gas-phase reaction HfI4 + SiH3OSiOSiH3 → Hf(SiI(OSiH3)2)I3, second reactant: a molecular model of a twofold Si, which is a silylene; surface modeled: silica | ωB97X-D3(BJ) (remark: the new group bends back onto the metal, which a surface may not allow; the bond is only partly broken in the product) | interatomic distance of the former Hf–I bond in the product 2.89 Å | residual Hf···I Mayer bond order in the product after cleavage of that bond 0.66 | r(Hf–Si) for the bond formed in the product 2.64 Å | MBO of the newly formed Hf–Si bond in the product 0.84 | r(Si–I) for the bond formed in the product 2.69 Å | MBO of the newly formed Si–I bond in the product 0.60
gaseous HfI4 | PBE0-D3(BJ) | distance from the central Hf to the ligand I atom 2.661 Å | IAO charge on the central Hf 0.80 e | net Bader charge on the Hf center 2.05 e
gas-phase reaction HfI4 + Si(OH)(OSiH3)3 → Hf(OSi(OSiH3)3)I3 + HI, second reactant: a molecular model of a lone silanol; surface modeled: silica | ωB97X-D3(BJ) | reacting Hf-I bond length in reactant 1 2.64 Å | Mayer bond order of the reacting Hf-I bond in the first reactant 1.26 | Hf Hirshfeld charge (first reactant) 0.39 e | internuclear distance of the reacting H–O bond in the second reactant 0.96 Å | Mayer bond order (MBO) of the reactive H–O bond in the second reactant 0.93
gas-phase reaction HfI4 + cyclo[OSiH2OSiH2] → Hf(OSiH2OSiH2I)I3, second reactant: a molecular model of a siloxane ring of two Si; surface modeled: silica | ωB97X-D3(BJ) (remark: the new group bends back onto the metal, which a surface may not allow; the bond is only partly broken in the product) | interatomic distance of the former Hf–I bond in the product 3.12 Å | residual Hf···I Mayer bond order in the product after cleavage of that bond 0.32 | r(Hf–O) for the bond formed in the product 1.92 Å | MBO of the newly formed Hf–O bond in the product 1.06 | r(Si–I) for the bond formed in the product 2.46 Å | MBO of the newly formed Si–I bond in the product 1.01
gas-phase reaction HfI4 + SiH3OH → Hf(OSiH3)I3 + HI, second reactant: a molecular model of a lone silanol, in its smallest model; surface modeled: silica | ωB97X-D3(BJ) | reacting Hf-I bond length in reactant 1 2.64 Å | Mayer bond order of the reacting Hf-I bond in the first reactant 1.26 | Hf Hirshfeld charge (first reactant) 0.39 e | internuclear distance of the reacting H–O bond in the second reactant 0.96 Å | Mayer bond order (MBO) of the reactive H–O bond in the second reactant 0.94
transition state for the gas-phase reaction of HfI4 with Si(OCH3)(OSiH3)3 to give Hf(OSi(OSiH3)3)I3 and CH3I, singlet path; second reactant: a molecular model of a methoxy group; surface modeled: silica | ωB97X-D3(BJ) (remark: another of the model's groups binds in the highest saddle, which may lie too low) | r(Hf–I) for the bond being broken 2.87 Å | order of the breaking hafnium-iodine bond from Mayer analysis 0.71 | r(C–O) for the bond being broken 2.20 Å | order of the breaking carbon-oxygen bond from Mayer analysis 0.21 | forming Hf–O bond length 2.09 Å | MBO(Hf···O) for the bond being formed 0.65
precursor complex for gas-phase conversion of HfI4 and Si(OSiH3)3 into HfI3 and SiI(OSiH3)3, doublet; second reactant: a molecular model of an E′ centre, which is a threefold Si with an unpaired electron; surface modeled: silica | ωB97X-D3(BJ) | length of the Hf–I bond that is cleaved in the reaction 2.66 Å | Mayer bond index of the Hf-I bond that the reaction cleaves 1.17 | distance between the Si and I atoms that become bonded in the reaction 3.45 Å | MBO(Si–I) for the bond formed during the reaction 0.06
gas-phase ligand-exchange intermediate (reactants HfI4 + AlH3, products HfHI3 + AlH2I), singlet, both breaking and forming bonds present | ωB97X-D3(BJ) | length of the Hf–I bond that is cleaved in the reaction 2.99 Å | Mayer bond index of the Hf-I bond that the reaction cleaves 0.46 | length of the Al–H bond that is cleaved in the reaction 1.66 Å | Mayer bond index of the Al-H bond that the reaction cleaves 0.57 | distance between the Hf and H atoms that become bonded in the reaction 2.07 Å | MBO(Hf–H) for the bond formed during the reaction 0.36
transition state for HfI4 + SiH(NH2)3 → HfHI3 + SiI(NH2)3 in the gas phase, singlet path; second reactant: a molecular model of a hydride on nitride; surface modeled: silicon nitride | ωB97X-D3(BJ) (remark: another of the model's groups binds in the highest saddle, which may lie too low) | r(Hf–I) for the bond being broken 3.01 Å | order of the breaking hafnium-iodine bond from Mayer analysis 0.42 | r(Si–H) for the bond being broken 2.12 Å | order of the breaking silicon-hydrogen bond from Mayer analysis 0.18 | forming Hf–H bond length 1.87 Å | MBO(Hf···H) for the bond being formed 0.75
the gas-phase reaction HfI4 + SiCl(OSiH3)3 → HfClI3 + SiI(OSiH3)3, second reactant: a molecular model of a chloride; surface modeled: silica | ωB97X-D3(BJ) | reacting Hf-I bond length in reactant 1 2.64 Å | Mayer bond order of the reacting Hf-I bond in the first reactant 1.26 | Hf Hirshfeld charge (first reactant) 0.39 e | internuclear distance of the reacting Si–Cl bond in the second reactant 2.06 Å | Mayer bond order (MBO) of the reactive Si–Cl bond in the second reactant 1.12 | second reactant's Hirshfeld charge on the reaction-site silicon atom 0.57 e
metathesis reaction HfI4(g) + SiH3N(CH3)2(g) → Hf(N(CH3)2)I3(g) + SiH3I(g) | ωB97X-D3(BJ) | reacting Hf-I bond length in reactant 1 2.64 Å | Mayer bond order of the reacting Hf-I bond in the first reactant 1.26 | Hf Hirshfeld charge (first reactant) 0.39 e | internuclear distance of the reacting Si–N bond in the second reactant 1.72 Å | Mayer bond order (MBO) of the reactive Si–N bond in the second reactant 1.11 | Hirshfeld atomic charge q(Si) in the second reactant 0.34 e